Simulation summary

Q: What does rev-vdW-DF2 give for the band of the Hf-O stretch of OH bonded to Hf (mixed with the bend of OH bonded to Hf; the higher in wavenumber of 2 such; one mode per cell) at the reacting site before the step Hf-O-H* + ZrCl4 → Hf-O-ZrCl3* + HCl (earlier: HfCl4 binds at O-H and loses Cl as HCl, then H2O replaces the grafted group's Cl with OH, releasing HCl (three times)) on alpha-cristobalite SiO2 (101) surface carrying 4.9 × 10¹⁴ single silanols/cm² (slab model with a cell area of 1.6 nm²) (remark: such values missed their lab check in r2SCAN+rVV10; less sure, as it couples to atoms that were held)?
A: The harmonic wavenumber is 609 cm-1.